According to WC, the (110) surface of Co (Fm-3m) (8.6 Å film) has a net magnetic moment of 1.68 μB per atom.